According to r²SCAN, boron replacing tellurium in NaCl-type GaTe (1/16 substitution) (remark: doubtful) has a substitution energy E_sub of 2.72 eV.

At the rVV10 level, Sc substituting for Ca in rock-salt CaO (Fm-3m) (1 in 16) (remark: doubtful: it includes the strain energy of another functional's geometry) shows a substitution energy E_sub of 0.74 eV.

According to r²SCAN, Cr substituting for Cu in Cu2NiZnTe4 (I-42m) (1 in 8) (remark: doubtful: the cells may be in different spin or electronic states, so their differences needn't come from the stated change) has a substitution energy E_sub of -0.09 eV.

According to HSE, nickel replacing arsenic (site 1 of 3) in Mo4As3P (#6) (1/12 substitution) has a substitution energy E_sub of 1.89 eV.

At the GGA-PBEsol level, sulfur replacing phosphorus in In4PAs3 (#6) (1/4 substitution) (remark: doubtful) shows a substitution energy E_sub of -0.28 eV.

According to r²SCAN+rVV10, nickel replacing cobalt in Co2AlSi2 (#164) (1/18 substitution) (remark: doubtful: it includes the strain energy of another functional's geometry) has a substitution energy E_sub of -0.26 eV.

According to GGA-PBEsol, silicon replacing vanadium in TiAl3-type VPt3 (1/8 substitution) has a substitution energy E_sub of 0.75 eV.

According to HSE, cadmium replacing calcium in CaGa2O4 (#227) (1/4 substitution) (remark: doubtful: it includes the strain energy of another functional's geometry) has a substitution energy E_sub of 3.45 eV.

According to PET-OMat-S (machine-learned potential), cobalt replacing aluminum in AlB2 (#191) (1/18 substitution) has a substitution energy E_sub of -0.42 eV.

According to MACE-MPA-0+D3(BJ) (machine-learned potential), barium replacing rubidium in RbNbOBr4 (#5) (1/4 substitution) has a substitution energy E_sub of -2.37 eV.

According to MACE-MPA-0 (machine-learned potential), substitutional palladium (11-fold site) in ω-Ti (1/36 substitution) has a substitution energy E_sub of -0.92 eV.

According to MS-B86bl, vanadium replacing molybdenum in MoAl5 (#182) (1/6 substitution) (remark: doubtful: it includes the strain energy of another functional's geometry) has a substitution energy E_sub of 0.48 eV.